According to DFT (PBE), the (100) face of CoFeNi in I4mm, No. 107 (5.0-Å-thick slab) has a work function of 4.44 eV. According to rev-vdW-DF2, the (11-20) face of MoP (molybdenum phosphide) in P-6m2, No. 187 (8.0-Å-thick slab) has a work function of 4.77 eV. At the vdW-DF level, a two-dimensional (2D) nanosheet of 1T-chromium ditelluride (4-layer stack) shows a work function of 5.25 eV. According to DFT (PBEsol), a (110) film of AuMg (about 9 Å thick, with Ag for the outermost Au) has a work function of 4.05 eV.